First-principles data

amorphous InGaO_x (In/Ga = 1/2), O atom (bonded to 3 In; 3.36 Å from the defect) at an O vacancy holding one H (charge +1; as H on metal; the missing O was bonded to 1 In and 2 Ga; nearest metals Ga at 1.7 Å, In at 2.0 Å, Ga at 2.6 Å, Ga at 3.3 Å and In at 3.4 Å) / LAK on r2SCAN geometries (remark: such values missed their lab check; a learned potential made the glass) / quadrupole coupling C_Q of ¹⁷O: 4.54 MHz
amorphous In-Zn oxide (In:Zn = 1:5), O atom (bonded to 1 In and 3 Zn at 1.93 to 2.23 Å), defect-free, quenched sample 5 / HSE06 on r2SCAN geometries (remark: such values missed their lab check; a learned potential made the glass) / quadrupole coupling C_Q of ¹⁷O: 1.97 MHz
low-density non-crystalline InGaZnO4 (mass density 5.24 g/cm³), O atom (bonded to 1 In, 1 Ga and 1 Zn; 3.82 Å from the defect) at an O vacancy (charge +2; the missing O was bonded to 1 In and 2 Ga; nearest metals Ga at 2.0 Å, In at 2.6 Å, Zn at 2.8 Å, Ga at 2.8 Å and Ga at 3.2 Å) / HSE06 on r2SCAN geometries (remark: such values missed their lab check; a learned potential made the glass; includes a lasting rearrangement of the glass) / quadrupole coupling C_Q of ¹⁷O: 5.43 MHz
amorphous GaZnO_x (Ga/Zn = 1/5), O atom (bonded to 1 Ga and 2 Zn; 2.73 Å from the defect) at an O vacancy (charge 0; the missing O was bonded to 4 Zn; nearest metals Zn at 1.5 Å, Zn at 1.5 Å, Zn at 1.9 Å, Zn at 2.4 Å and Zn at 3.4 Å) / r²SCAN (remark: such values missed their lab check; a learned potential made the glass) / quadrupole coupling C_Q of ¹⁷O: 3.62 MHz / field-gradient asymmetry η: 0.23
amorphous In-Ga-Zn oxide (In:Ga:Zn = 1:3:6), O atom (bonded to 3 Ga and 1 Zn at 1.86 to 2.29 Å), defect-free, quenched sample 5 / HSE06 on r2SCAN geometries (remark: such values missed their lab check; a learned potential made the glass) / quadrupole coupling C_Q of ¹⁷O: 2.91 MHz
amorphous GaZnO_x (Ga/Zn = 2/1), O atom (bonded to 2 Ga and 2 Zn; 2.10 Å from the defect) at interstitial H (charge +1; as a hydroxyl; nearest metals Ga at 2.3 Å, Zn at 2.6 Å, Zn at 2.6 Å, Ga at 3.0 Å and Zn at 3.3 Å) / LAK on r2SCAN geometries (remark: such values missed their lab check; a learned potential made the glass; the sign means little, as η is near 1) / quadrupole coupling C_Q of ¹⁷O: -3.28 MHz
amorphous In-Ga-Zn oxide (In:Ga:Zn = 1:2:1), O atom (bonded to 2 In and 1 Ga at 1.80 to 2.11 Å), defect-free, quenched sample 7 / r²SCAN (remark: such values missed their lab check; a learned potential made the glass) / quadrupole coupling C_Q of ¹⁷O: 5.23 MHz / field-gradient asymmetry η: 0.14
amorphous GaZnO_x (Ga/Zn = 5/1), O atom (bonded to 3 Ga at 1.80 to 1.93 Å), melt-quench model no. 4, without defects / r²SCAN (remark: such values missed their lab check; a learned potential made the glass) / quadrupole coupling C_Q of ¹⁷O: 6.05 MHz / field-gradient asymmetry η: 0.11
amorphous In-Ga-Zn-O (In:Ga:Zn = 2:1:3), O atom (bonded to 4 Zn; 2.67 Å from the defect) at interstitial H (charge -1; as H on metal; nearest metals Zn at 1.7 Å, Zn at 1.8 Å, Zn at 1.9 Å, Ga at 3.5 Å and In at 3.5 Å) / LAK on r2SCAN geometries (remark: such values missed their lab check; a learned potential made the glass; usually not the lowest form at this charge; includes a lasting rearrangement of the glass; the sign means little, as η is near 1) / quadrupole coupling C_Q of ¹⁷O: 1.95 MHz
amorphous In-Ga-Zn-O (In:Ga:Zn = 2:3:1), O atom (bonded to 1 In, 1 Ga and 1 Zn; 2.82 Å from the defect) at an O vacancy (charge 0; the missing O was bonded to 2 In and 1 Ga; nearest metals Ga at 1.5 Å, In at 1.7 Å, In at 2.5 Å, Ga at 2.8 Å and Zn at 3.1 Å) / LAK on r2SCAN geometries (remark: such values missed their lab check; a learned potential made the glass) / quadrupole coupling C_Q of ¹⁷O: 5.41 MHz
amorphous In-Ga-Zn-O (In:Ga:Zn = 1:1:4), O atom (bonded to 1 In, 1 Ga and 1 Zn; 3.62 Å from the defect) at an O vacancy holding one H (charge -1; as H on metal; the missing O was bonded to 1 In and 2 Zn; nearest metals Zn at 1.6 Å, Zn at 1.8 Å, In at 1.8 Å, In at 2.8 Å and Zn at 2.8 Å) / LAK on r2SCAN geometries (remark: such values missed their lab check; a learned potential made the glass; metals trap two of the electrons, and in HSE06 such forms are almost never as stable as charge +1; the sign means little, as η is near 1) / quadrupole coupling C_Q of ¹⁷O: 4.14 MHz
amorphous InGaO_x (In/Ga = 2/1), O atom (bonded to 3 In and 1 Ga at 2.00 to 2.18 Å), melt-quench model no. 7, without defects / r²SCAN (remark: such values missed their lab check; a learned potential made the glass) / quadrupole coupling C_Q of ¹⁷O: -1.06 MHz / field-gradient asymmetry η: 0.31
amorphous InGaO_x (In/Ga = 1/1), O atom (bonded to 2 In and 1 Ga at 1.81 to 2.23 Å), melt-quench model no. 8, without defects / r²SCAN (remark: such values missed their lab check; a learned potential made the glass) / quadrupole coupling C_Q of ¹⁷O: 4.08 MHz / field-gradient asymmetry η: 0.22
amorphous In-Ga-Zn-O (In:Ga:Zn = 10:1:1), O atom (bonded to 3 In and 1 Ga at 1.85 to 2.31 Å), melt-quench model no. 5, without defects / r²SCAN (remark: such values missed their lab check; a learned potential made the glass) / quadrupole coupling C_Q of ¹⁷O: -2.85 MHz / field-gradient asymmetry η: 0.20
amorphous In-Ga-Zn-O (In:Ga:Zn = 1:4:1), O atom (bonded to 3 Ga at 1.87 to 2.02 Å), melt-quench model no. 5, without defects / HSE06 on r2SCAN geometries (remark: such values missed their lab check; a learned potential made the glass) / quadrupole coupling C_Q of ¹⁷O: 5.24 MHz
amorphous In-Ga-Zn-O (In:Ga:Zn = 3:2:1), O atom (bonded to 2 In and 1 Ga; 2.43 Å from the defect) at an O vacancy holding two H (charge 0; as two H on metals; the missing O was bonded to 3 In and 1 Ga; nearest metals In at 2.1 Å, Ga at 2.2 Å, In at 2.4 Å, In at 2.4 Å and Ga at 3.7 Å) / LAK on r2SCAN geometries (remark: such values missed their lab check; a learned potential made the glass) / quadrupole coupling C_Q of ¹⁷O: 4.41 MHz
amorphous In-Ga-Zn-O (In:Ga:Zn = 5:1:3), O atom (neighbours Ga at 1.81 Å (which has 3 O), Zn at 1.97 Å (4 O), In at 2.09 Å (6 O); 1.98 Å from the defect) at an O vacancy holding one H (charge -1; as H on metal; the missing O was bonded to 1 In, 1 Ga and 1 Zn; nearest metals Zn at 1.5 Å, In at 2.1 Å, Ga at 2.5 Å, Zn at 3.3 Å and Zn at 3.4 Å) / r²SCAN (remark: such values missed their lab check; a learned potential made the glass; it may ionize in a larger cell; metals trap two of the electrons, and in HSE06 such forms are almost never as stable as charge +1) / quadrupole coupling C_Q of ¹⁷O: 3.94 MHz / field-gradient asymmetry η: 0.46
amorphous GaZnO_x (Ga/Zn = 1/1), O atom (bonded to 1 Ga and 3 Zn; 3.84 Å from the defect) at interstitial H (charge +1; as a hydroxyl; nearest metals Ga at 2.3 Å, Zn at 2.4 Å, Zn at 2.5 Å, Ga at 2.7 Å and Ga at 2.8 Å) / r²SCAN (remark: such values missed their lab check; a learned potential made the glass) / quadrupole coupling C_Q of ¹⁷O: 3.68 MHz / field-gradient asymmetry η: 0.30
amorphous In-Ga-Zn-O (In:Ga:Zn = 4:1:1), O atom (bonded to 2 In and 1 Zn; to 2 In, 1 Ga and 1 Zn without the defect; 3.16 Å from the defect) at interstitial H (charge +1; as a hydroxyl; nearest metals Ga at 2.7 Å, Ga at 2.7 Å, In at 2.8 Å, In at 2.8 Å and In at 3.0 Å) / HSE06 on r2SCAN geometries (remark: such values missed their lab check; a learned potential made the glass) / quadrupole coupling C_Q of ¹⁷O: 4.63 MHz
amorphous GaZnO_x (Ga/Zn = 1/2), O atom (bonded to 4 Zn; 2.93 Å from the defect) at an O vacancy (charge +2; the missing O was bonded to 3 Zn; nearest metals Zn at 2.1 Å, Zn at 2.7 Å, Zn at 2.7 Å, Ga at 3.2 Å and Zn at 3.3 Å) / LAK on r2SCAN geometries (remark: such values missed their lab check; a learned potential made the glass; includes a lasting rearrangement of the glass) / quadrupole coupling C_Q of ¹⁷O: 2.07 MHz
amorphous InGaO_x (In/Ga = 1/5), O atom (bonded to 1 In and 2 Ga; 2.44 Å from the defect) at interstitial H (charge -1; as H on metal; nearest metals Ga at 1.7 Å, Ga at 1.8 Å, Ga at 2.7 Å, Ga at 3.2 Å and Ga at 3.2 Å) / r²SCAN (remark: such values missed their lab check; a learned potential made the glass; usually not the lowest form at this charge) / quadrupole coupling C_Q of ¹⁷O: 5.61 MHz / field-gradient asymmetry η: 0.32
amorphous In-Ga-Zn-O (In:Ga:Zn = 2:1:1), O atom (bonded to 4 In; 2.73 Å from the defect) at an O vacancy holding two H (charge 0; as two H on metals; the missing O was bonded to 3 In; nearest metals In at 1.9 Å, In at 2.1 Å, In at 2.3 Å, In at 3.1 Å and Ga at 3.4 Å) / LAK on r2SCAN geometries (remark: such values missed their lab check; a learned potential made the glass; the sign means little, as η is near 1) / quadrupole coupling C_Q of ¹⁷O: 2.84 MHz
amorphous In-Ga-Zn-O (In:Ga:Zn = 2:1:2), O atom (bonded to 2 In and 1 Ga; 3.61 Å from the defect) at an O vacancy with one H 2.2 Å away (charge -1; as H on metal; the missing O was bonded to 2 In and 1 Zn; the metals nearest to the vacant site are Zn at 1.7 Å, In at 2.0 Å, In at 2.4 Å, Zn at 2.9 Å and Ga at 3.5 Å) / r²SCAN (remark: such values missed their lab check; a learned potential made the glass; metals trap two of the electrons, and in HSE06 such forms are almost never as stable as charge +1) / quadrupole coupling C_Q of ¹⁷O: 4.68 MHz / field-gradient asymmetry η: 0.39
amorphous In-Zn oxide (In:Zn = 1:3), O atom (bonded to 2 In and 2 Zn at 1.99 to 2.21 Å), defect-free, quenched sample 6 / r²SCAN (remark: such values missed their lab check; a learned potential made the glass) / quadrupole coupling C_Q of ¹⁷O: 3.49 MHz / field-gradient asymmetry η: 0.85